crystal, space group, case, method, remark, result
Au3Sn4, "C2/m, No. 12", -, PBEsol, -, θD from the mean sound velocity 149.6 K
MgScCu2Ga2, "P-3m1, No. 164", "(11-20) surface, 6.4 Å slab", LDA, -, average DOS within approximately ±0.2 eV of the Fermi level 0.657 states/eV per atom
LaPt4CuGa2, "R-3m, No. 166", "(11-20) surface, 6.4 Å slab", r2SCAN, -, avg. NN distance rNN 2.591 Å; height difference between the highest and lowest nuclei in the film 4.564 Å; shortest interatomic distance 2.469 Å
In5Ga3NAs7, "R3, No. 146", -, PET-OMat-S (machine-learned potential), -, "elastic stiffness constant C44 23.62 GPa; max. Γ phonon freq. (computed cell) 388.9 1/cm; E_mix (ref. Ga8NAs7 and In8NAs7, both R3) 40.34 meV atom⁻¹; Voigt-Reuss-Hill Poisson ratio ν_VRH 0.299; HV (empirical estimate) 3.563 GPa; vL (polycrystal) 3.744 km s⁻¹"
hexagonal Mn3Sn, -, "point defect Li_Sn, substituted fraction x = 1/6", r2SCAN, doubtful: the cell may not be fully relaxed, unit-cell edge length a 5.666 Å; c-axis length 4.524 Å; ⟨d⟩ from the doped site to its 12 NNs 2.816 Å; relative change in volume per atom -5.076 %
C15 YbRh2, -, "neutral point defect Rh_Yb, 24-atom simulation cell, Yb-rich chemical potentials", PBEsol, doubtful, formation enthalpy 3.72 eV
TaIrZn2, F-43m, -, r2SCAN, doubtful: the gap is so narrow that the bands may be inverted, hole effective mass (harmonic mean over directions) 0.511 m₀
Cd4Zn2STe5, "P1, No. 1", "point defect Mg_Zn (site 1 of 2), substituted fraction x = 1/6", PBEsol+D3(BJ), doubtful: it includes the strain energy of another functional's geometry, substitution energy E_sub -1.22 eV
SrGe2I6, "C2/m, No. 12", "two-dimensional (2D) nanosheet, 1L nanosheet", r2SCAN+rVV10, -, cleaving energy 0.17 J m⁻²
Al4Zr2C5, "C2/m, No. 12", "point defect Cu_Al (site 2 of 2), substituted fraction x = 1/12", HSEsol, -, average DOS within approximately ±0.4 eV of the Fermi level 0.216 states/eV per atom
Pb4S3Se, "Pmmm, No. 47", "point defect Cl_Se, substituted fraction x = 1/4", rVV10, -, unit-cell edge length a 4.269 Å; lattice parameter b 6.086 Å; c-axis length 8.673 Å; ⟨d⟩ from the doped site to its 6 NNs 3.140 Å; relative change in volume per atom 0.034 %
PtCoNi6, "Pmm2, No. 25", -, PBEsol, -, magnetic moment 0.75 μB per atom